DFT results

When tetragonal Cu2MgSiTe4 (space group No. 121) is calculated with r2SCAN+rVV10, the rms vibrational amplitude of copper along a single axis at T = 0 K is 0.053 Å, the rms vibrational amplitude of magnesium along a single axis at T = 0 K is 0.063 Å, the rms vibrational amplitude of silicon along a single axis at T = 0 K is 0.051 Å and the rms vibrational amplitude of tellurium along a single axis at T = 0 K is 0.040 Å.
When Ba<sub>3</sub>Ag<sub>2</sub>S<sub>4</sub> (space group #12) is calculated with r2SCAN+rVV10, the rms vibrational amplitude of silver along a single axis at T = 0 K is 0.051 Å, the rms vibrational amplitude of barium along a single axis at T = 0 K is 0.040 Å and the rms vibrational amplitude of sulfur along a single axis at T = 0 K is 0.055 Å.
When Ti2CdC (space group P63/mmc) is calculated with r2SCAN, the rms vibrational amplitude of titanium along a single axis at T = 0 K is 0.039 Å, the rms vibrational amplitude of cadmium along a single axis at T = 0 K is 0.041 Å and the rms vibrational amplitude of carbon along a single axis at T = 0 K is 0.052 Å.
When Li4Sr3Si2N6 (space group C2/m) is calculated with r2SCAN, the rms vibrational amplitude of lithium along a single axis at T = 0 K is 0.080 Å, the rms vibrational amplitude of strontium along a single axis at T = 0 K is 0.043 Å, the rms vibrational amplitude of silicon along a single axis at T = 0 K is 0.041 Å and the rms vibrational amplitude of nitrogen along a single axis at T = 0 K is 0.056 Å.
When Na2AgF4 (space group P21/c) is calculated with r2SCAN, the rms vibrational amplitude of sodium along a single axis at T = 0 K is 0.066 Å, the rms vibrational amplitude of silver along a single axis at T = 0 K is 0.042 Å and the rms vibrational amplitude of fluorine along a single axis at T = 0 K is 0.068 Å.
We ran r2SCAN on CuMgRhO4 (space group Imma) and found that its rms vibrational amplitude of copper along a single axis at T = 0 K is 0.036 Å, its rms vibrational amplitude of magnesium along a single axis at T = 0 K is 0.050 Å, its rms vibrational amplitude of rhodium along a single axis at T = 0 K is 0.029 Å and its rms vibrational amplitude of oxygen along a single axis at T = 0 K is 0.053 Å.
We ran r2SCAN on BiTiSbO<sub>6</sub> (space group #149) and found that its rms vibrational amplitude of bismuth along a single axis at T = 0 K is 0.034 Å, its rms vibrational amplitude of titanium along a single axis at T = 0 K is 0.041 Å, its rms vibrational amplitude of antimony along a single axis at T = 0 K is 0.031 Å and its rms vibrational amplitude of oxygen along a single axis at T = 0 K is 0.057 Å.
When Sr2Al(CO3)F5 (space group P21/c) is calculated with r2SCAN, the rms vibrational amplitude of strontium along a single axis at T = 0 K is 0.041 Å, the rms vibrational amplitude of aluminum along a single axis at T = 0 K is 0.045 Å, the rms vibrational amplitude of carbon along a single axis at T = 0 K is 0.052 Å, the rms vibrational amplitude of oxygen along a single axis at T = 0 K is 0.062 Å and the rms vibrational amplitude of fluorine along a single axis at T = 0 K is 0.064 Å.
When La<sub>2</sub>S<sub>3</sub> (space group #62) is calculated with r2SCAN+rVV10, the rms vibrational amplitude of lanthanum along a single axis at T = 0 K is 0.035 Å and the rms vibrational amplitude of sulfur along a single axis at T = 0 K is 0.052 Å.
We ran r2SCAN on NdSbO<sub>4</sub> (space group #14) and found that its rms vibrational amplitude of neodymium along a single axis at T = 0 K is 0.032 Å, its rms vibrational amplitude of antimony along a single axis at T = 0 K is 0.028 Å and its rms vibrational amplitude of oxygen along a single axis at T = 0 K is 0.056 Å.
We ran r2SCAN+U on K<sub>2</sub>TiF<sub>5</sub> (space group #62) and found that its rms vibrational amplitude of potassium along a single axis at T = 0 K is 0.063 Å, its rms vibrational amplitude of titanium along a single axis at T = 0 K is 0.043 Å and its rms vibrational amplitude of fluorine along a single axis at T = 0 K is 0.071 Å.
When α-Hg2MoO4 (space group C2/c) is calculated with r2SCAN+rVV10, the rms vibrational amplitude of mercury along a single axis at T = 0 K is 0.039 Å, the rms vibrational amplitude of molybdenum along a single axis at T = 0 K is 0.035 Å and the rms vibrational amplitude of oxygen along a single axis at T = 0 K is 0.062 Å.
We ran r2SCAN on Rb<sub>2</sub>TcF<sub>6</sub> (space group #164) and found that its rms vibrational amplitude of rubidium along a single axis at T = 0 K is 0.052 Å, its rms vibrational amplitude of technetium along a single axis at T = 0 K is 0.039 Å and its rms vibrational amplitude of fluorine along a single axis at T = 0 K is 0.071 Å.
We ran r2SCAN on Ba2GeN2 (space group Cmce) and found that its rms vibrational amplitude of barium along a single axis at T = 0 K is 0.040 Å, its rms vibrational amplitude of germanium along a single axis at T = 0 K is 0.045 Å and its rms vibrational amplitude of nitrogen along a single axis at T = 0 K is 0.069 Å.
When MnInCrS<sub>4</sub> (space group #74) is calculated with r2SCAN, the rms vibrational amplitude of manganese along a single axis at T = 0 K is 0.047 Å, the rms vibrational amplitude of indium along a single axis at T = 0 K is 0.040 Å, the rms vibrational amplitude of chromium along a single axis at T = 0 K is 0.042 Å and the rms vibrational amplitude of sulfur along a single axis at T = 0 K is 0.050 Å.
When TlDyS<sub>2</sub> (space group #166) is calculated with r2SCAN+rVV10, the rms vibrational amplitude of thallium along a single axis at T = 0 K is 0.045 Å, the rms vibrational amplitude of dysprosium along a single axis at T = 0 K is 0.035 Å and the rms vibrational amplitude of sulfur along a single axis at T = 0 K is 0.052 Å.
We ran r2SCAN on Cu7Ag (space group P4/mmm) and found that its rms vibrational amplitude of copper along a single axis at T = 0 K is 0.043 Å and its rms vibrational amplitude of silver along a single axis at T = 0 K is 0.036 Å.
We ran r2SCAN+rVV10 on Ba3Al2As4 (space group Pnma) and found that its rms vibrational amplitude of barium along a single axis at T = 0 K is 0.042 Å, its rms vibrational amplitude of aluminum along a single axis at T = 0 K is 0.053 Å and its rms vibrational amplitude of arsenic along a single axis at T = 0 K is 0.044 Å.
We ran r2SCAN on HfB<sub>12</sub> (space group #225) and found that its rms vibrational amplitude of hafnium along a single axis at T = 0 K is 0.034 Å and its rms vibrational amplitude of boron along a single axis at T = 0 K is 0.053 Å.
When La<sub>3</sub>Fe<sub>2</sub>O<sub>10</sub> (space group #12) is calculated with r2SCAN+U, the rms vibrational amplitude of lanthanum along a single axis at T = 0 K is 0.037 Å, the rms vibrational amplitude of iron along a single axis at T = 0 K is 0.038 Å and the rms vibrational amplitude of oxygen along a single axis at T = 0 K is 0.059 Å.
When alpha-B<sub>2</sub>O<sub>3</sub> (space group #152) is calculated with r2SCAN, the rms vibrational amplitude of boron along a single axis at T = 0 K is 0.054 Å and the rms vibrational amplitude of oxygen along a single axis at T = 0 K is 0.057 Å.
When CsCl-type NdTl is calculated with r2SCAN, the rms vibrational amplitude of neodymium along a single axis at T = 0 K is 0.041 Å and the rms vibrational amplitude of thallium along a single axis at T = 0 K is 0.041 Å.
When CrV<sub>2</sub>MoO<sub>6</sub> (space group #146) is calculated with r2SCAN+U, the rms vibrational amplitude of chromium along a single axis at T = 0 K is 0.036 Å, the rms vibrational amplitude of vanadium along a single axis at T = 0 K is 0.037 Å, the rms vibrational amplitude of molybdenum along a single axis at T = 0 K is 0.031 Å and the rms vibrational amplitude of oxygen along a single axis at T = 0 K is 0.052 Å.
When YIrGe<sub>2</sub> (space group #71) is calculated with r2SCAN, the rms vibrational amplitude of yttrium along a single axis at T = 0 K is 0.040 Å, the rms vibrational amplitude of iridium along a single axis at T = 0 K is 0.029 Å and the rms vibrational amplitude of germanium along a single axis at T = 0 K is 0.040 Å.
When elpasolite Cs2NaYF6 (space group Fm-3m) is calculated with r2SCAN, the rms vibrational amplitude of cesium along a single axis at T = 0 K is 0.045 Å, the rms vibrational amplitude of sodium along a single axis at T = 0 K is 0.065 Å, the rms vibrational amplitude of yttrium along a single axis at T = 0 K is 0.039 Å and the rms vibrational amplitude of fluorine along a single axis at T = 0 K is 0.074 Å.
We ran r2SCAN+U on double perovskite Ba<sub>2</sub>NiMoO<sub>6</sub> (space group #225) and found that its rms vibrational amplitude of barium along a single axis at T = 0 K is 0.035 Å, its rms vibrational amplitude of nickel along a single axis at T = 0 K is 0.040 Å, its rms vibrational amplitude of molybdenum along a single axis at T = 0 K is 0.030 Å and its rms vibrational amplitude of oxygen along a single axis at T = 0 K is 0.057 Å.
We ran r2SCAN on LaB<sub>2</sub>C<sub>2</sub> (space group #127) and found that its rms vibrational amplitude of lanthanum along a single axis at T = 0 K is 0.032 Å, its rms vibrational amplitude of boron along a single axis at T = 0 K is 0.053 Å and its rms vibrational amplitude of carbon along a single axis at T = 0 K is 0.052 Å.
We ran r2SCAN on LiMnO<sub>4</sub> (space group #63) and found that its rms vibrational amplitude of lithium along a single axis at T = 0 K is 0.095 Å, its rms vibrational amplitude of manganese along a single axis at T = 0 K is 0.043 Å and its rms vibrational amplitude of oxygen along a single axis at T = 0 K is 0.068 Å.
When β-CrAsO<sub>4</sub> is calculated with r2SCAN+U, the rms vibrational amplitude of chromium along a single axis at T = 0 K is 0.037 Å, the rms vibrational amplitude of arsenic along a single axis at T = 0 K is 0.033 Å and the rms vibrational amplitude of oxygen along a single axis at T = 0 K is 0.054 Å.
When LiCuF4 (space group P21/c) is calculated with r2SCAN, the rms vibrational amplitude of lithium along a single axis at T = 0 K is 0.105 Å, the rms vibrational amplitude of copper along a single axis at T = 0 K is 0.042 Å and the rms vibrational amplitude of fluorine along a single axis at T = 0 K is 0.066 Å.
We ran r2SCAN on HfRuTe (space group F-43m) and found that its rms vibrational amplitude of hafnium along a single axis at T = 0 K is 0.029 Å, its rms vibrational amplitude of ruthenium along a single axis at T = 0 K is 0.032 Å and its rms vibrational amplitude of tellurium along a single axis at T = 0 K is 0.031 Å.
When Ni<sub>2</sub>ScSbO<sub>6</sub> (space group #146) is calculated with r2SCAN+U, the rms vibrational amplitude of nickel along a single axis at T = 0 K is 0.038 Å, the rms vibrational amplitude of scandium along a single axis at T = 0 K is 0.040 Å, the rms vibrational amplitude of antimony along a single axis at T = 0 K is 0.028 Å and the rms vibrational amplitude of oxygen along a single axis at T = 0 K is 0.052 Å.